Calculated properties

* AlMnTlF6 (#149), neutral point defect Al_{i}, 27-atom cell: r2SCAN meta-GGA cell spin magnetic moment 14 μB, largest on-site spin moment 4.367 μB
* Cu5IrZr6 (#65): PET-OMat-S (machine-learned potential) bulk modulus K 125 GPa